r²SCAN run on Ru2CoNi2Al3 (space group R3m, No. 160) (remark: without LO-TO splitting) finished: top optical phonon = 350 cm-1
EV93 run on MgPbZn2Te4 (space group Amm2, No. 38), constrained to the MgCdZn2Te4 lattice finished: theoretical band gap = 0.59 eV
r²SCAN run on Ti5Mo3 (space group P4/mmm, No. 123) finished: energy of formation = -0.04 eV/atom
r²SCAN run on Ti4Rh4Sb3As (space group P-43m, No. 215) finished: volume = 18.4 Å³/atom
r²SCAN run on Ga2SiO (space group I-42d, No. 122), constrained to the Al2SiO lattice finished: theoretical band gap = 0.24 eV
r²SCAN run on FeCo4Pt (space group F-43m, No. 216), constrained to the NbCo4Pt lattice finished: theoretical band gap = 0.00 eV
PET-OMat-S (machine-learned potential) run on Rh4CuAl5 (space group P4/mmm), -2.4% biaxial strain in the (001) plane finished: energy relative to the unstrained cell = 11.52 meV/atom, mean in-plane stress, positive in tension = -5.836 GPa
HSE run on Rb2Li4UO6 (space group P-3m1, No. 164) finished: energy of formation = -2.21 eV/atom
PBEsol+D3 run on LaAgPb2Al (space group I-4m2) finished: density of states within about 0.2 eV of the Fermi level = 0.379 states/eV per atom
r²SCAN run on PbNbNO2 (space group P4/mmm, No. 123), external pressure of 3 GPa finished: theoretical smallest direct gap = 0.353 eV
r²SCAN run on C2H7N3O2 (space group P-1, No. 2), -1.2% (010) biaxial strain finished: hole mass (harmonic mean over directions) = 3.481 m_e
LDA run on Nb4CrFeB4 (space group P4/m, No. 83) finished: net moment = 0.15 μB/atom
r2SCAN+rVV10 run on HfPt2S6 (space group C2/m) finished: energy of formation = -0.93 eV/atom
MACE-MPA-0 (machine-learned potential) run on HfAuZn4 (space group P6/mmm, No. 191) finished: volume = 16.2 Å³/atom
r²SCAN run on Ti2AuAg (space group I4/mmm, No. 139) finished: density of states within about 0.2 eV of the Fermi level = 1.264 states/eV per atom, mean Fermi velocity = 3.846 10⁵ m/s, energy relative to the Pmma structure = 126.0 meV/atom
GGA-PBEsol run on Li10Zn4O9 (space group P42/nmc, No. 137), +0.5% (001) biaxial strain finished: hole mass (harmonic mean over directions) = 1.781 m_e, energy relative to the unstrained cell = 0.274 meV/atom, mean in-plane stress, positive in tension = 0.931 GPa